Calculated properties

Within SevenNet-0 (machine-learned potential), LaVO3 (space group Pnma) (+1% biaxial strain in the (001) plane) is found to have a strain energy of 1.123 meV/atom and a ⟨σ<sub>∥</sub>⟩ (tension positive) of 1.444 GPa.
HfZrGe4Si2O16 (space group C2/m) (-1.5% biaxial strain in the (001) plane) was studied in PET-MAD-S 1.6 (machine-learned potential), where its strain energy equals 5.348 meV/atom and its ⟨σ<sub>∥</sub>⟩ (tension positive) equals -5.904 GPa.
Within PET-OMAD-S (machine-learned potential), wurtzite GaN (space group P63mc) (-0.5% biaxial strain in the (0001) plane) is found to have a strain energy of 0.762 meV/atom and a ⟨σ<sub>∥</sub>⟩ (tension positive) of -2.156 GPa.
HfTi6C7 (space group R-3m) (-3% biaxial strain in the (0001) plane) was studied in GFN1-xTB (tight binding), where its strain energy equals 29.47 meV/atom and its ⟨σ<sub>∥</sub>⟩ (tension positive) equals -16.53 GPa.
Cu (space group Fm-3m) (+2.4% uniaxial strain along [111]) was studied in GFN1-xTB (tight binding), where its strain energy equals 0.701 meV/atom and its axial stress under uniaxial loading (tensile positive) equals 1.036 GPa.
niccolite (AsNi) ((10-10) in-plane biaxial strain of +2%, no out-of-plane cell relaxation) was studied in PET-OMat-S (machine-learned potential), where its strain energy equals 9.455 meV/atom and its ⟨σ<sub>∥</sub>⟩ (tension positive) equals 4.957 GPa.
Within Tersoff (force field), ordered Si<sub>0.5</sub>Ge<sub>0.5</sub> (space group P3m1) (+1.2% (0001) biaxial strain) is found to have a strain energy of 3.752 meV/atom and a ⟨σ<sub>∥</sub>⟩ (tension positive) of 2.316 GPa.
Within PET-OMat-S (machine-learned potential), ordered W<sub>0.5</sub>Mo<sub>0.5</sub>Ge<sub>0.25</sub>Si<sub>1.75</sub> (space group P4mm) (+2.4% (001) biaxial strain) is found to have a strain energy of 20.90 meV/atom and a ⟨σ<sub>∥</sub>⟩ (tension positive) of 9.766 GPa.
Within SevenNet-0 (machine-learned potential), ordered LaGa<sub>0.5</sub>Al<sub>0.5</sub>O<sub>3</sub> (space group C2/m) (-1% (001) biaxial strain) is found to have a strain energy of 2.307 meV/atom and a ⟨σ<sub>∥</sub>⟩ (tension positive) of -3.208 GPa.
GeSi3 (space group P3m1) (+1.2% biaxial strain in the (0001) plane) was studied in RPBE, where its strain energy equals 3.774 meV/atom and its ⟨σ<sub>∥</sub>⟩ (tension positive) equals 2.284 GPa.
Within PBEsol, cubic Laves phase Au<sub>2</sub>Na ((001) in-plane biaxial strain of -1.5%, no out-of-plane cell relaxation) (remark: doubtful: it includes the strain energy of another functional's geometry) is found to have a strain energy of -11.12 meV/atom.
Within r²SCAN+rVV10, ordered PbSi<sub>0.5</sub>Ge<sub>0.5</sub>N<sub>2</sub> (space group P3m1) ((0001) in-plane biaxial strain of +2%, no out-of-plane cell relaxation) is found to have a strain energy of 12.29 meV/atom and a ⟨σ<sub>∥</sub>⟩ (tension positive) of 5.920 GPa.